First-principles data

ScHfIrCu (space group F-43m, no. 216) / HSE06 hybrid DFT / bulk modulus B0: 157 GPa
ZnAc2O4 (space group I4/mmm) / HSE06 hybrid DFT / bulk modulus B0: 145 GPa
Na2BaSrAs2 (space group P-4m2, no. 115) / DFT (PBEsol) / bulk modulus B0: 30 GPa
NaAsS2 (space group C2/c, no. 15) / N12 / bulk modulus B0: 24 GPa
Hf3TaTi6Ir2 (space group R3m, no. 160) / DFT (PBEsol) / bulk modulus B0: 160 GPa
ZnTiF6 (space group Fm-3m, no. 225) / HSE06 hybrid DFT / bulk modulus B0: 91 GPa
InGa2BAs4 (space group R3m, no. 160) / HSE06 hybrid DFT / bulk modulus B0: 75 GPa
BaAu2SiSe4 (space group I222, no. 23) / DFT (PBEsol) / bulk modulus B0: 33 GPa